Simulation summary

According to LDA, HfGeO4 [#65] has a directional harmonic mean hole mass ⟨1/m_h*⟩⁻¹ of 1.630 mₑ, a G_H of 120.9 GPa, a Young's modulus (Voigt–Reuss–Hill average) of 312.3 GPa, a Poisson's ratio ν_H in the Hill approximation of 0.292 and a longitudinal sound velocity v_l (polycrystalline) of 7.117 km/s.
At the r2SCAN+D4 level, InSbSe3 [#160] shows a directional harmonic mean hole mass ⟨1/m_h*⟩⁻¹ of 0.545 mₑ.
At the PBE level, GeSi3O8 [#5] shows a directional harmonic mean hole mass ⟨1/m_h*⟩⁻¹ of 2.237 mₑ.
At the PBEsol level, La4O2Se3S [#26] shows a directional harmonic mean hole mass ⟨1/m_h*⟩⁻¹ of 0.902 mₑ and a mixing enthalpy with respect to Pnma La2OS2 and Pnma La2OSe2 of 7.645 meV/atom.
At the PBEsol level, Na4SiGeS6 [Cm] shows a directional harmonic mean hole mass ⟨1/m_h*⟩⁻¹ of 1.550 mₑ.
According to revPBE, Ge2SSe [P21/m] has a directional harmonic mean hole mass ⟨1/m_h*⟩⁻¹ of 0.468 mₑ.
At the PBE level, BeZnCdTe3 [#9] shows a directional harmonic mean hole mass ⟨1/m_h*⟩⁻¹ of 0.242 mₑ.
At the PBEsol level, SnGe2Si9 [#8] shows a directional harmonic mean hole mass ⟨1/m_h*⟩⁻¹ of 0.174 mₑ, a G_H of 55.01 GPa, a Young's modulus (Voigt–Reuss–Hill average) of 135.2 GPa, a frequency of the highest optical mode at Γ in the computed cell of 477.3 cm-1, a mixing enthalpy with respect to R3m GeSi3 and R3m SnSi3 of -0.192 meV/atom and a Poisson's ratio ν_H in the Hill approximation of 0.229.
At the PBEsol+D3(BJ) level, a 2D sheet of Janus SnSSe [#156] (2 ML) shows a directional harmonic mean hole mass ⟨1/m_h*⟩⁻¹ of 0.392 mₑ.
At the PBE level, LuY2Ni3Sb3 [#156] (remark: doubtful: the gap is so narrow that the bands may be inverted) shows a directional harmonic mean hole mass ⟨1/m_h*⟩⁻¹ of 0.231 mₑ.
At the r²SCAN level, Pb2Bi2Fe2ZrTiO12 [#5] (remark: not the ground state; doubtful) shows a directional harmonic mean hole mass ⟨1/m_h*⟩⁻¹ of 0.566 mₑ.
At the LDA level, CuAg2TaS2Te2 [#35] shows a directional harmonic mean hole mass ⟨1/m_h*⟩⁻¹ of 0.454 mₑ and a mixing enthalpy with respect to Cmm2 Cu3TaS2Te2 and Cmm2 Ag3TaS2Te2 of -10.78 meV/atom.